Calculated properties

r²SCAN+rVV10 gives the ZnSnP2(110)/GaAs(110) heterojunction (remark: not checked against measurements) a valence band discontinuity ΔE_v (positive if higher in ZnSnP2) of -0.26 eV and a conduction band discontinuity ΔE_c (positive if higher in ZnSnP2) of 0.10 eV. In the lab, the interface of GaAs with ZnSnP2 shows a valence band offset of 0.13 eV (GaAs's edge is the higher) and a conduction band offset of 0.03 eV (in size, staggered gaps).
r²SCAN+rVV10 predicts that a Ge2As2Te5(0001)/SrF2(111) junction has a work of separation of 0.27 J/m², a shortest interatomic distance across the interface of 3.67 angstrom and an interfacial dipole shift of -0.06 eV.
r²SCAN+rVV10 with HSE06 band edges gives P63/mmc Ta4AlC3(0001) on P21/c La2SiO5(010) (remark: this method failed a lab check: a barrier's change between two metals on one substrate) a Schottky barrier height for electrons of 2.24 eV and a Schottky barrier height for holes of 4.00 eV.
HSE06 + SOC predicts that the interface of In0.0625Al0.25Ga0.6875N with GaN grown on GaN(0001) (remark: this method failed a lab check: barrier for holes) has a valence band discontinuity ΔE_v (positive if higher in In0.0625Al0.25Ga0.6875N) of -0.144 eV.
r2SCAN meta-GGA gives the a-ZrO2/crystalline Zr3Mg interface (remark: a learned potential made the glass) a Φ_m,vac (separated metal slab) of 3.671 eV and a work of separation W_sep without relaxation of 4.263 J/m².
r²SCAN+rVV10 predicts that the phosphorene/BiI3 vdW heterojunction has an adhesion energy of 12.84 meV/Å², an interlayer separation of 3.637 angstrom and a dipole-induced potential step at the interface of 0.052 eV.
r²SCAN+rVV10 gives a Li(100)/MgF2(100) junction (remark: this method failed a lab check: work of separation) a work of separation of 0.53 J/m².
r2SCAN meta-GGA predicts that HfSi2 on Si(001) has an interface energy per unit area of 1.11 J/m².
r²SCAN+rVV10 predicts that a ScSb(100)/monoclinic HfO2(10-1) junction has a shortest interatomic distance across the interface of 1.86 angstrom and an interfacial dipole shift of 0.57 eV.
r2SCAN meta-GGA predicts that the interface between Sc3FeC4 and diamond(001) has an interface energy per unit area of 3.27 J/m².
r²SCAN+rVV10 gives a Cu3Au(111)/HfC(001) (rock salt structure) stack a work of separation of 2.39 J/m², an effective work of adhesion min(W_sep, 2γ_metal) of 2.39 J/m², a θ_c of 62 degrees and an interface spacing of 2.27 angstrom.
r2SCAN meta-GGA predicts that the interface between NbAl3 and AlN(0001) has an interface energy per unit area of 1.94 J/m².
r²SCAN+rVV10 gives P63/mmc PtSb(10-10) on P41212 SiO2(100) a shortest interatomic distance across the interface of 1.98 angstrom.
r²SCAN with HSE06 band edges gives the interface between NbAl3 and ZnSe(110) (remark: this method failed its lab check) a Schottky barrier height for electrons of 0.29 eV and a Schottky barrier height for holes of 2.00 eV.
HSE06 + SOC predicts that the interface of In0.375Ga0.625As with AlAs0.8125Sb0.1875 grown on InP(110) has a conduction band discontinuity ΔE_c (positive if higher in AlAs0.8125Sb0.1875) of 0.801 eV, a valence band discontinuity ΔE_v (positive if higher in In0.375Ga0.625As) of 0.227 eV, a calculated E_g(In0.375Ga0.625As) of 0.575 eV and a calculated E_g(AlAs0.8125Sb0.1875) of 1.603 eV.
r²SCAN+rVV10 with HSE06 band edges predicts that an Ir(001)/LiTaO3(10−10) (lithium niobate structure) stack has a Schottky barrier height for electrons of 1.85 eV.